Simulation summary

chalcopyrite AgAlS2 (I-42d, tetragonal), Re substitutional on Ag (Re(Ag)), 1 out of 8; DFT (PBEsol); net magnetic moment of the simulation cell (spin only) 2 μB
MgZnSi2O6 (C2/c), In substituting for Zn, 1 in 4; r2SCAN meta-GGA; net magnetic moment of the simulation cell (spin only) 1 μB; maximum spin magnetic moment on a single atom 0.245 μB
Au1 Bi1 K2 (Cmcm, orthorhombic), Ge substitutional on Bi (Ge(Bi)), 1 out of 8; DFT (PBEsol); net magnetic moment of the simulation cell (spin only) 1 μB; maximum spin magnetic moment on a single atom 0.183 μB
Mo1 O2 (Fm-3m, cubic), P substitutional on O (P(O)), 1 out of 32; vdW-DF2; net magnetic moment of the simulation cell (spin only) 31 μB; maximum spin magnetic moment on a single atom 1.652 μB